DFT results

monoclinic Al₄GeO₈ [C2/m, no. 12] by GGA-PBE -> CBM effective mass 0.41 mₑ
monoclinic SnZnSi₂O₆ [C2/c, no. 15], (001) surface plane, 5.1 Å thick by GGA-PBEsol -> calculated VBM–CBM gap 3.97 eV
NbAs [I41md], (110) surface, 7.3 Å film by GGA-PBEsol -> electron work function 4.12 eV
rhombohedral ScSbSeTe₂ [R3m, no. 160] by PET-OMAD-S+D3(BJ) (machine-learned potential) -> formation enthalpy -0.68 eV per atom
Mg2Zn2SeTe3 [Pmm2] by PET-OMAD-S+D3(BJ) (machine-learned potential) -> V/N 27.8 Å³/atom
monoclinic ordered Sc₀.₈In₀.₂N [C2/m, no. 12], (100) surface plane, 18.4 Å thick by B3LYP+D3(BJ) -> electron affinity (EA) 2.97 eV
SbAsO₄, free-standing 2D crystal by r²SCAN -> E_vac − E_VBM 7.00 eV
cubic BAs [F-43m], (110) surface, 15.3 Å film by GGA-PBEsol (remark: doubtful: it includes the strain energy of another functional's geometry) -> surface energy σ 1.67 J m⁻²
trigonal TiTaW₂ [P3̄m1, no. 164], substitutional Hf on the Ti site (next to 6 Ta and 8 W), with 11.1% hafnium by RPBE -> DOS within ~0.4 eV of EF 1.004 states/eV per atom
rock-salt SnSb [Fm3̄m, no. 225], neutral Sn vacancy, 32 atoms/cell by r²SCAN -> DOS within ~0.4 eV of EF 0.492 states/eV per atom
rhombohedral Ga₂NP [R3m, no. 160], (112̄0) surface plane, 7.0 Å thick by GGA-PBEsol -> surface energy σ 0.56 J m⁻²
V₂MoO₈, free-standing 2D crystal by r²SCAN -> hole effective mass (harmonic mean over directions) 5.698 mₑ
orthorhombic Mn₄Pt₅Ni₇ [Cmm2, no. 35] by GGA-PBE (remark: doubtful) -> net spin moment 1.15 μB/atom
B2 MgAu, (110) surface plane, 16.1 Å thick by GGA-PBEsol -> DOS within ~0.2 eV of EF 0.321 states/eV per atom
Ta2O5 [Pmmn] by PBE0@PBE -> calculated VBM–CBM gap 4.78 eV [expt.: Ta2O5 (phase not stated): band gap = 4.2 eV (300 K)]
orthorhombic La₄N₂S₃ [Pnnm, no. 58], (100) surface plane, 13.6 Å thick by GGA-PBE -> ⟨dNN⟩ 2.500 Å, z_max − z_min of the slab's atomic positions 13.27 Å, minimum atomic pair distance r_min 2.249 Å